Computed values

| crystal | space group | case | functional | energy of substitution [eV] |
|---|---|---|---|---|
| coesite (SiO2) | C2/c | B substituting for Si (site 2 of 2), 1 in 8 | SevenNet-l3i5 (machine-learned potential) | 4.05 |
| LiAlS2 | R3m | Pb substituting for Al, 1 in 7 | PET-OMat-S (machine-learned potential) | 2.13 |